Within hybrid DFT (HSE06), CoHfSi(100) surface (I4/mmm) (d_slab = 5.5 Å) is found to have a calculated band gap of 0.00 eV.
Within r²SCAN-L, RhInF6 (C2/m) is found to have a calculated band gap of 1.85 eV.